* amorphous InGaZnO4 with a low mass density of 5.24 g cm⁻³, Zn atom (bonded to 4 O; 3.14 Å from the defect) at interstitial H (charge -1; as H on metal; nearest metals Zn at 1.6 Å, Zn at 1.7 Å, Ga at 3.0 Å, In at 3.1 Å and Zn at 3.1 Å): HSE06 on r2SCAN geometries (remark: such values missed their lab check; a learned potential made the glass; usually not the lowest form at this charge; includes a lasting rearrangement of the glass) ⁶⁷Zn quadrupole coupling C_Q (eQV_zz/h) -17.1 MHz